First-principles data

With RPBE//rev-vdW-DF2, we obtain for CHOH* → CH* + OH* on Ir(111) (remark: not checked against measurements) a reaction energy at infinite separation of the adsorbed species of -0.06 eV.